Compound  Case  Functional  Remark  Result
Ag substituted at the Ta position in non-crystalline Ta39Al14N47  site-averaged  PBEsol on r²SCAN geometries  not checked against measurements; a learned potential made the glass; some hops differ from the host atom's; some hops don't start from their lowest state; only 2 sites gave a value; sites were chosen for an easy hop of the host's atom  E_bind to an adjacent Ta vacancy (> 0 for attraction) -0.33 eV; ΔQ relative to Ta self-diffusion (ΔEm − Eb, vacancy mechanism, Eb > 0 for attraction) -1.08 eV
gaseous GeCl3(OEt)  name: trichloro(ethoxy)germane  binary-encounter-Bethe (BEB) theory on G0W0 levels//ωB97X-D3(BJ)  this method missed its lab check  peak electron-impact TICS 20.0 Å²
the reaction CH3CH2I* → C2H5* + I* on Mo(110) precovered with 8.9 Cl per nm²  1.12 nm² cell  RPBE//rev-vdW-DF2  not checked against measurements; the layer rearranges into a higher form than its reference, and a lower one may exist  reaction energy for separately adsorbed reactants and products 2.03 eV
InP:Ca (F-43m, N_Ca = 6.1×10²⁰ cm⁻³, 3.12% of In sites)  periodic impurity array (q = 0), undoped r2SCAN+rVV10 latt. params., w/o SOC  HSE06 on r²SCAN geometries  this method missed its lab check  calculated bandgap shift of the undoped host with the same number of holes and a uniform compensating background -0.007 eV; shift of the absorption edge to higher energy in the dopant-free host with the same number of holes in jellium 0.332 eV; m*_opt (undoped host + jellium, same hole concentration) 0.495 m0; unscreened free-carrier plasma energy of the dopant-free host under p-type jellium doping to the same carrier concentration 1.31 eV
dimerized Ge(100)-(2×1) with one terminal Ge-H bond per dimer atom  etch step (*Ge)2GeI2 → the surface without it + GeI2(g) (GeI2 leaving; once the site has reacted with 1 HI), 1.28 nm² supercell  HSE06-D3(BJ)//r²SCAN+rVV10  its k-points omit Γ, so the gap may be too wide; the saddle may be that of another motion  calculated transition-state bandgap of the thin slab with surface states 0.73 eV
Sc(N(CH3)2)3 adsorbed on Al/Sc-terminated Al3Sc(111) precovered with 3.4 CH3CH(CH2)CH3 per nm²  2.03 nm² cell  optB88-vdW//rev-vdW-DF2  the same calculation in rev-vdW-DF2 missed its lab check on clean surfaces; it binds differently on the clean surface  E_ads − E_ads(clean surface), positive if weaker 1.85 eV
first-order saddle point on the gas-phase ligand-exchange pathway from AlH(C2H5)2 + SiH4 to AlH2(C2H5) + SiH3CH2CH3  on the singlet surface  ωB97X-D3(BJ)  -  forming Si–C bond length 2.25 Å; Mayer bond index for the forming Si-C bond 0.52
the gas-phase dissociative electron attachment e⁻ + Ti(OMe)4(AsH3) → Ti(OMe)3(AsH3) + OCH3⁻  -  B2GP-PLYP-D3(BJ)//ωB97X-D3(BJ)  not checked against measurements  thermochemical threshold at 0 K 2.74 eV
diffusive transport of molybdenum along the Σ3[1-10](111) symmetric tilt GB in tungsten (bcc)  -  DFT (PBEsol)  the same calculation in r2SCAN missed its lab check  solute segregation energy from the preferred site in bulk tungsten (negative for binding) -0.11 eV
heavily scandium-doped InP (F-43m, 1.2×10²¹ dopant atoms/cm³ on 6.25% of the indium sites)  periodic impurity array (q = 0), undoped r2SCAN+rVV10 latt. params., w/o SOC  HSE06 on r²SCAN geometries  not checked against measurements  Sc d second-lowest conduction-band level, mean energy relative to the valence band maximum 4.31 eV; E_min − E_VBM of the second-lowest Sc d level in the conduction band 4.27 eV; maximum energy of the second-lowest Sc d level within the conduction band above the VBM 4.36 eV; occupation of the second Sc d level from the bottom within the conduction band 0.0 %; Sc site projection of the second Sc d-derived level from the bottom of those in the conduction band 41 %
A-type lanthanum(III) oxide  Ni substituting for La, charge -2, spin 1/2, about C1 symmetry, nucleus: Ni with 3 O at 1.94 to 2.10 Å and 2 La at 3.00 to 3.02 Å, part of the defect and with the most spin  HSE06 hybrid DFT  transition-metal guests' couplings missed their lab check; much of the isotropic part may be the PAW potential's error; the orbital term is left out, and may be large  ⁶¹Ni principal hyperfine coupling constant of smallest magnitude 15.6 MHz; principal component of A(⁶¹Ni) with the second-largest absolute value -54.3 MHz; ⁶¹Ni principal hyperfine coupling constant (largest in magnitude) 208 MHz; core-polarization contribution to the ⁶¹Ni isotropic hyperfine coupling constant 90.0 MHz
Cd-doped wurtzite ZnS with Cd on 4.17% of cation sites  zero pressure, one Zn46Cd2S48 SQS  HSE06 hybrid DFT  not checked against measurements  κ⊥ (static, perpendicular to c, fixed strain) 8.13; static dielectric constant along c at fixed strain 8.66; ε∞ (E ⊥ c) 5.08; ε∞ parallel to c 5.17
a free-standing (001) film of 6 cation layers cut from polar orthorhombic (Pca21) ZrO2  polar axis c, 1×2 cell, with 2 × (OH⁻ added on the positive face and H⁺ added on the negative face), doped with 2 Sc for Zr and 1 O vacancy per 53 Å² cell, dopants in the middle layers  one-shot HSE06 on r²SCAN+rVV10 orbitals and geometries  not checked against measurements; the doped film is only metastable; includes a lasting rearrangement of the host; includes a rearrangement of a face  E_sol, Sc from bixbyite Sc2O3, monoclinic ZrO2 given off 0.116 eV per Sc
(001)-oriented monoclinic HfO2 on amorphous SiO2  Hf atom (bonded to 7 O at 2.00 to 2.80 Å; 4.0 Å from the defect's centre; 1.5 Å into the monoclinic HfO2 from the interface) at an O vacancy with added N (charge +3; 0.6 Å into the amorphous SiO2 from the interface) in a stack  PBEsol ΔSCF on HSE06 geometries  atoms' shifts narrowly missed their lab check; one small model of the interface; includes a wider rearrangement of the stack; atoms move off their sites; the atoms were relaxed in a higher electronic state; the frozen core made Hf's shifts 21% too large in test molecules  EB(Hf 4f, with defect) − EB(Hf 4f, same atom without defect) 0.81 eV; initial-state term of ΔEB(Hf 4f) relative to the same atom in the defect-free model 0.88 eV; final-state term of ΔEB(Hf 4f) relative to the same atom in the defect-free model -0.07 eV
HCl-modified α-MoO3(010) (7.0 molecules/nm² adsorbed on the bare surface)  surface unit cell of 1.29 nm²  HSE06//r²SCAN+rVV10  a rebuilt layer, which a real surface needn't reach; the slab may be too thin  surface-modification-induced change in vacuum level relative to the electrostatic potential at the slab center -0.66 eV
CpZr(NMe2)3/Ta(110) (clean surface)  intact molecule, surface coverage 0.81 nm^-2  r²SCAN+rVV10  partly dissociated, with a bond stretched by over 18%; at best metastable, as a reacted form is lower in r2SCAN+rVV10  Bader charge on the adsorbate (net, positive for electron loss) -2.17 e; ΔΦ -1.86 eV
wurtzite zinc(II) oxide  Si substituting for O  HSE06 hybrid DFT  -  highest stable charge state 6 e
SiF4 on Si-terminated IrSi(011) (cell axes b < a < c) pre-covered with 15.3 Si/nm²  1.57 nm² surface supercell  r²SCAN+rVV10//rev-vdW-DF2  the same calculation in rev-vdW-DF2 missed its lab check on clean surfaces; the layer is metastable  adsorption energy ΔE_ads (exothermic negative) -0.29 eV; E_ads − E_ads(clean surface), positive if weaker 0.04 eV
planar-constrained hexagonal h-ZnO with 25% of the cations replaced by Cd  εxx = εyy = +2% referred to the wurtzite phase's (0001) plane, one SQS realization, Zn36Cd12O48  DFT-LDA  the same calculation in HSE06 missed its lab check  calculated bandgap (counting any defect levels) 0.6 eV
2×1-reconstructed Si(100) with each dimer atom terminated by one H  reaction Si-H* + MnCp2 → Si-Mn(C5H5)* + CpH (ligand exchange on a hydrogen-ended surface), surface cell area 1.18 nm²  r²SCAN+rVV10  not checked against measurements; a higher saddle may lie on the way; a spin crossing wasn't calculated; its electronic state is in doubt; the path was followed in a higher electronic state; the saddle covers only a later part of the step; the saddle covers only part of the step  reverse barrier from the adsorbed products 1.05 eV
O diffusion along the coherent interface of Cu(111) with two sheets of h-BN  lattices matched 1:1 by surface cells, in-plane rotation 0°, BN lattice strained to fit by 0.7% and 0.7%  rev-vdW-DF2  the same calculation in r2SCAN missed its lab check; an idealized interface  solute segregation energy from the preferred site in bulk copper (negative for binding) -1.84 eV
amorphous ternary oxide containing indium and zinc in a mole ratio of 1 to 5  O atom (neighbours Zn at 1.93 Å (which has 4 O), Zn at 2.04 Å (4 O), Zn at 2.07 Å (4 O), In at 2.18 Å (5 O)), defect-free, melt-quenched sample 3  LAK ΔSCF on r²SCAN geometries  not checked against measurements; a learned potential made the glass  ΔBE(O 1s) relative to the O mean in the defect-free film -0.40 eV
bare, unpassivated (111) Cu2O  Si atom (in SiH3; bonded to 3 H, and to 3 Cu of the surface) of reacted Si2H6 (split into SiH3 (on Cu and O) and SiH3 (on Cu)), adsorption density 0.81 nm⁻²  r²SCAN ΔSCF on r²SCAN+rVV10 geometries  not checked against measurements; another termination may be more stable; the surface is metastable, as it has a lower form; includes a rearrangement of the slab; other products may be lower  Si 2p3/2 core-electron binding energy shift (ΔCEBE) relative to Si bound to 3 H and Si in an isolated Si2H6 molecule -1.19 eV; Si 2p3/2 chemical shift in the initial-state approximation, referenced to silicon bonded to 3 H and one Si in the free Si2H6 molecule 1.11 eV; core-hole screening contribution to the Si 2p3/2 binding energy shift with respect to Si bound to 3 H and another Si in gaseous Si2H6 -2.30 eV
bare (111) surface of cubic bixbyite In2O3  etch step *In + *OH + HF(g) → *In-F + H2O(g) (HF turning OH into H2O; once the site has reacted with 1 HF), 1.78 nm² supercell  r²SCAN+rVV10  not checked against measurements  energy change on adsorption of the intact reactant (negative if bound) -1.21 eV; ΔE_rxn with reactants and products at infinite separation -0.17 eV; ΔE (separated reactants → adsorbed products) -0.59 eV; desorption energy of the gas-phase product 0.42 eV